Simulation summary

[LDA] zinc-blende CdS (space group F-43m): bulk elastic modulus = 64 GPa [observed: CdS (hexagonal, P63mc): bulk modulus 59 GPa (polycrystal, 293 K)]
[GGA-PBE] monoclinic Ni2GeSi (space group #4), (100) surface, 4.7 Å thick layer: mean nearest-neighbour (NN) spacing = 2.351 Å, z_max − z_min of the slab's atomic positions = 3.277 Å, shortest nearest-neighbor distance = 2.285 Å
[LDA] zinc-blende gallium(III) antimonide: bulk elastic modulus = 55 GPa [observed: bulk modulus 56 GPa (polycrystal, 298 K)]
[LAK] CsRbClI (space group R3m), (11-20) surface, 7.7 Å film: computed Eg^dir = 3.821 eV
[PET-MAD-S 1.6 (machine-learned potential)] NbGe2 (space group P3212), neutral Ge-on-Nb antisite, 27-atom cell, Ge-rich: defect formation enthalpy ΔHf = 2.9 eV
[LDA] RuIr, (0001) film, ~9 Å thick ({0001} of the parent hexagonal lattice), outermost Ir replaced by Co: DOS near EF (about ±0.2 eV) = 1.374 states/eV per atom, spin polarisation of the electronic states near the Fermi level = -36.17 %, maximum spin magnetic moment on a single atom = 1.425 μ_B
[r²SCAN] rhombohedral TiSn3S4Te4 (space group #160), neutral missing S atom (next to 3 Sn), simulation box of 24 atoms: DOS near EF (about ±0.4 eV) = 0.456 states/eV per atom
[GGA-PBE] monoclinic Li2Ag5 (space group #12), (100) surface, 9.7 Å thick layer: surface formation energy = 0.7 J/m2
[r²SCAN] SnSi3H, sheet, H → Cl in the outermost H layer: computed energy gap = 1.0 eV
[GGA-PBE] Na2BiSbO4 (space group C2), (100) surface, 8.8 Å film: EA = 3.8 eV
[r2SCAN+rVV10] rhombohedral magnesium silicon nitride (space group #160), C dopant on a N site (4-fold site), 25% C substitution: computed gap between the highest occupied and lowest unoccupied levels = 0.000 eV
[GGA-PBEsol] tungsten(IV) sulfide, sheet: ionisation energy = 5.7 eV
[r²SCAN] rhombohedral FeCoSi4 (space group #166), neutral Fe-on-Co antisite, relative to the pure elements, supercell of 24 atoms (remark: doubtful: it includes the strain energy of another functional's geometry): defect formation enthalpy ΔHf = 1.0 eV
[rSCAN] 3C-carborundum, (110) surface, H-terminated 12.3 Å slab: ionisation energy = 5.3 eV
[GGA-PBEsol] half-Heusler MgCuBi, (110) surface, 6.7 Å thick layer: mean nearest-neighbour (NN) spacing = 2.667 Å, z_max − z_min of the slab's atomic positions = 4.897 Å, shortest nearest-neighbor distance = 2.553 Å
[SevenNet-l3i5 (machine-learned potential)] CsI (space group Fm-3m), Br substituting for I, 1 in 16: substitutional energy = -0.4 eV
[LAK] tetragonal Sr2HfZrO6 (space group #87) (remark: doubtful: it includes the strain energy of another functional's geometry): heat of formation = -3.7 eV per atom
[r²SCAN] rhombohedral Li2MnV3O8 (space group #146), neutral missing O atom (next to 1 Mn and 3 V), relative to the pure elements, supercell of 28 atoms (remark: doubtful: it includes the strain energy of another functional's geometry): defect formation enthalpy ΔHf = 5.3 eV
[GGA-PBE] ZrTiSi2 (space group Pmn21), (100) surface, 3.7 Å film: work function Φ = 4.0 eV
[optB88-vdW] SrZnPF, (100) film, around 8 angstroms thick, outermost zinc swapped out for magnesium: ionisation energy = 3.7 eV
[HSE] NbS2Cl2 (space group C2/m) (remark: doubtful: the step to a band edge, which was taken from another method's bands, may not hold here): computed energy gap = 2.3 eV [observed: band gap 1.89 eV (single crystal, 298 K, indirect, optical absorption)]
[SevenNet-l3i5 (machine-learned potential)] Ni2HgSi (space group P4/mmm), (110) surface, 16.1 Å film: surface formation energy = 0.5 J/m2
[GGA-PBE] alpha-niobium hemicarbide (space group #62), neutral missing C atom, simulation box of 24 atoms: DOS near EF (about ±0.4 eV) = 0.605 states/eV per atom
[r²SCAN] trigonal PtSTe (space group #156): DOS near EF (about ±0.4 eV) = 0.234 states/eV per atom